DFT results

methylated amorphous SiO2 (a model of SiOCH), with 2.8 Si-CH3 and 1.4 OH per nm², reaction O-H* + IMe → O* and (IMe·H)* (IMe = 1,3-dimethylimidazol-2-ylidene), 1.45 nm² cell, gas at 10 Pa; transition-state theory on optB88-vdW//r2SCAN+rVV10 (remark: r2SCAN+rVV10 missed its lab check on sticking probabilities; one patch of a glass that a learned potential made; the product can fall back, so it assumes a further step that takes 1 s; the slab may have a lower form); base-10 logarithm of the per-site net rate in s⁻¹ at 150 °C, assuming no competing reactions 1.7; base-10 logarithm of the per-site net rate in s⁻¹ at 250 °C, assuming no competing reactions 0.8; base-10 logarithm of the per-site net rate in s⁻¹ at 350 °C, assuming no competing reactions -1.4; base-10 logarithm of the per-site net rate in s⁻¹ at 450 °C, assuming no competing reactions -3.1